At the DFT-PBEsol level, VPd (Pnma) shows a volume per atom of 14 Å³/atom.